| formula | space group | functional | V/N [Å3/atom] |
|---|---|---|---|
| Nb6RhAu | #200 | GGA-PBE | 17.6 |
| ZnCrSe2 | I-42d | r²SCAN | 23.5 |
| LiCo2VS4 | Fmm2 | r²SCAN | 19.7 |
| AgMnF5 | #15 | r2SCAN+U | 14.2 |
| Tl3AgSe2 | P21/m | r²SCAN | 29.7 |
| Ba2TiMoO6 | #139 | r2SCAN+U | 13.2 |
| Cs2TlF5 | #123 | HSE | 25.4 |
| Fe3O2Br5 | C2 | r2SCAN+U+rVV10 | 28.8 |